DFT results

Formula & Space group & Theory & Result \\
\hline
tetragonal Sc$_2$SiO$_5$ (scandium oxyorthosilicate) & I4$_1$/amd & r2SCAN & rms atomic displacement of scandium per Cartesian direction at 298 K 0.072 Å; rms atomic displacement of silicon per Cartesian direction at 298 K 0.058 Å; rms atomic displacement of oxygen per Cartesian direction at 298 K 0.081 Å \\
rhombohedral K2 O11 Ta4 & R$\bar{3}$c & r2SCAN & rms atomic displacement of potassium per Cartesian direction at 298 K 0.098 Å; rms atomic displacement of tantalum per Cartesian direction at 298 K 0.067 Å; rms atomic displacement of oxygen per Cartesian direction at 298 K 0.082 Å \\
ScGeMoO6 & P42nm & r2SCAN+U & rms atomic displacement of scandium per Cartesian direction at 298 K 0.065 Å; rms atomic displacement of germanium per Cartesian direction at 298 K 0.057 Å; rms atomic displacement of molybdenum per Cartesian direction at 298 K 0.053 Å; rms atomic displacement of oxygen per Cartesian direction at 298 K 0.070 Å \\
orthorhombic Mg1 O4 Pt1 Zn1 & Imma & r2SCAN & rms atomic displacement of magnesium per Cartesian direction at 298 K 0.071 Å; rms atomic displacement of zinc per Cartesian direction at 298 K 0.076 Å; rms atomic displacement of platinum per Cartesian direction at 298 K 0.052 Å; rms atomic displacement of oxygen per Cartesian direction at 298 K 0.070 Å \\
Sc4SbN3 & P63/mmc & r2SCAN & rms atomic displacement of scandium per Cartesian direction at 298 K 0.060 Å; rms atomic displacement of antimony per Cartesian direction at 298 K 0.073 Å; rms atomic displacement of nitrogen per Cartesian direction at 298 K 0.065 Å \\
tetragonal Ge2 O7 Sr2 Zn1 & P$\bar{4}$2$_1$m & r2SCAN & rms atomic displacement of strontium per Cartesian direction at 298 K 0.099 Å; rms atomic displacement of zinc per Cartesian direction at 298 K 0.088 Å; rms atomic displacement of germanium per Cartesian direction at 298 K 0.077 Å; rms atomic displacement of oxygen per Cartesian direction at 298 K 0.110 Å \\
tetragonal Al1 In1 Mn1 Te4 & I$\bar{4}$ & r2SCAN+rVV10 & rms atomic displacement of manganese per Cartesian direction at 298 K 0.132 Å; rms atomic displacement of indium per Cartesian direction at 298 K 0.126 Å; rms atomic displacement of aluminum per Cartesian direction at 298 K 0.126 Å; rms atomic displacement of tellurium per Cartesian direction at 298 K 0.125 Å \\
hexagonal As2 Co1 Zr6 & P$\bar{6}$2m & r2SCAN & rms atomic displacement of zirconium per Cartesian direction at 298 K 0.069 Å; rms atomic displacement of cobalt per Cartesian direction at 298 K 0.084 Å; rms atomic displacement of arsenic per Cartesian direction at 298 K 0.069 Å \\
AlB2-type BaGa$_2$ & - & r2SCAN & rms atomic displacement of barium per Cartesian direction at 298 K 0.113 Å; rms atomic displacement of gallium per Cartesian direction at 298 K 0.108 Å \\
hexagonal lanthanum oxide & P$\bar{3}$m1 & r2SCAN & rms atomic displacement of lanthanum per Cartesian direction at 298 K 0.076 Å; rms atomic displacement of oxygen per Cartesian direction at 298 K 0.100 Å \\
GeSi & C2/m & r2SCAN & rms atomic displacement of germanium per Cartesian direction at 298 K 0.083 Å; rms atomic displacement of silicon per Cartesian direction at 298 K 0.083 Å \\
rhombohedral In6 O12 W1 & R$\bar{3}$ & r2SCAN & rms atomic displacement of indium per Cartesian direction at 298 K 0.071 Å; rms atomic displacement of tungsten per Cartesian direction at 298 K 0.059 Å; rms atomic displacement of oxygen per Cartesian direction at 298 K 0.084 Å \\